1. unsaturated bond on a Ga atom bonded to three N atoms, close to the interface of Al2O3 on Al0.25Ga0.75N(0001), 0.9 Å into the Al0.25Ga0.75N from interface 1, the Ga face, (0001), of Al0.25Ga0.75N against Al2O3, total charge 0, reaction: Ga-H + HF → Ga-F + H2: RPBE (remark: one path at one site in one model; an end point may not be fully relaxed; not checked against measurements) reactant-state energy measured from the neutral passivated site and a gas-phase HF molecule at infinite separation 1.17 eV, transition-state energy relative to the isolated neutral passivated site and gas-phase HF 1.44 eV, reaction energy for infinitely separated reactants and products -0.64 eV